Ge3SnTe4 (space group I-42m, #121), on the lattice of Cd3SnTe4 / HSE06 hybrid DFT / calculated bandgap energy 0.00 eV
LaGaSe2 (space group Pmn21, #31) / GGA-PBEsol / calculated bandgap energy 1.53 eV
YPdZn (space group Cmcm, #63) / GGA-PBEsol / calculated bandgap energy 0.00 eV
GaBNAs (space group P-6m2), -0.5% biaxial strain in the (0001) plane / HSE06+D3(BJ) / calculated bandgap energy 0.41 eV